When a neutral Te atom on Si's site in H-passivated Si(001)-(2×1) with −3.0% biaxial in-plane strain (cell cross-section 2.22 nm² parallel to the surface) is calculated with HSE06-D3(BJ)//r2SCAN+rVV10 (remark: r2SCAN+rVV10 missed its lab check; its electronic state is in doubt), the ΔE_seg (L9 → L1, surface layer), <0 favourable is -0.94 eV, the ΔE(9→2), negative when favorable is -0.26 eV, the E(layer 3, between dimer rows) − E(layer 9) is 0.16 eV, the fourth-layer segregation energy between the dimer rows, referenced to the ninth layer, negative if favourable is 0.00 eV, the energy of the atom in the fourth layer under a dimer row relative to the ninth layer is 0.21 eV and the E(layer 6) − E(layer 9) is 0.02 eV.
We ran r2SCAN+rVV10 on a neutral As atom on Si's site in clean Si(001)-2×1, strained by +1.5% in its plane (calculated in a cell of 2.44 square nanometers) (remark: this method missed its lab check; a carrier lies partly on the slab's underside; the reference's carrier lies at the surface, so it depends on that one's depth) and found that its segregation energy from the ninth atomic layer to the top atomic layer (negative if favourable) is -1.29 eV, its layer-9-to-layer-2 segregation energy, negative for favourable segregation is -0.34 eV, its ΔE_seg, 9th-to-3rd-layer inter-row site, negative = favorable is -0.09 eV, its E_seg (9th → 3rd atomic layer, beneath a dimer row), negative when favorable is -0.33 eV, its segregation energy, ninth to fourth atomic layer between the dimer rows, negative values favorable is -0.12 eV and its fourth-layer under-dimer-row segregation energy relative to the ninth layer, negative if favourable is -0.46 eV.